Ti2V3Si4 (P21/c), (010) surface, 9.6 Å film by HSE06 => calculated energy gap 0.00 eV
K2AuAsS4 (P21/m, No. 11), neutral Au-on-As antisite, simulation box of 32 atoms by HSEsol => calculated widest band gap in the vicinity of the Fermi level 0.540 eV, calculated energy separation between the highest filled and lowest empty states 0.504 eV
SrV3O8 (C2/m, No. 12), (110) slab, 14.0 Å thick layer by PBEsol => net magnetic moment μ 0.08 Bohr magnetons per atom
SbTeBr (P3m1, No. 156) by MACE-MPA-0+D3(BJ) (machine-learned potential) => volume per atom 33.8 Å³ per atom
Pt5Al (P-62m, No. 189), (10-10) slab, 8.3 Å thick layer by r²SCAN+SOC => density of states N(E) averaged over approximately EF ± 0.2 eV 0.976 states/eV per atom
GeSb4S7 (P-3m1, No. 164), neutral S vacancy (site 1 of 4), relative to the pure elements, supercell of 36 atoms by rev-vdW-DF2 => formation energy 1.46 eV
BaPt2P2 (I4/mmm, No. 139), neutral P-on-Pt antisite, simulation box of 25 atoms by HISS => density of states N(E) averaged over approximately EF ± 0.4 eV 0.216 states/eV per atom
YRhAu2 (I-4m2, No. 119), (100) slab, 12.5 Å thick layer by r²SCAN+SOC (remark: doubtful: it includes the strain energy of another functional's geometry) => surface energy 1.44 J m-2